crystal	symmetry	functional	ideal switching field [MV/cm]
Ba2BiTaO6	C2/m	a symmetry test for polarity (on r²SCAN's structure)	0
SrBi2O6	P-31m, trigonal	a symmetry test for polarity (on r²SCAN's structure)	0
Y2Bi2O7	P21	a switching path (energies and Berry phases in r²SCAN)	113.7